Simulation summary

When a shorted AlN thin-film capacitor (wurtzite structure, (0001) orientation) with WN(0001) electrodes terminated by nitrogen (8 cation planes thick, NiAs-type WN strained to fit the film, abrupt single-domain model) is calculated with r²SCAN+rVV10 (remark: not checked against measurements; an electrode reconstructed; sensitive to spin), the D at the film center is 135.5 μC/cm2. We ran DFT (PBEsol) on Al/Al(111), single adatom at an A-type step (remark: the same calculation in r2SCAN+rVV10 missed its lab check on metal adatoms) and found that its energy change on adsorbing a free atom at the step's foot (negative if bound) is -3.680 eV.